Simulation summary

[DFT-HSE06] FeCo5 in No. 123, (110) facet, 10.4 Å film: calculated band gap = 0.00 eV
[DFT-HSE06] Sc5Pt4Zn in No. 123: calculated band gap = 0.00 eV
[DFT-r2SCAN] NiYb in No. 62, (010) facet, 11.7 Å film (remark: 4f levels left out): calculated band gap = 0.00 eV
[vdW-DF-C09] HfTi7N4 in No. 44, (010) facet, 10.4 Å film: calculated band gap = 0.00 eV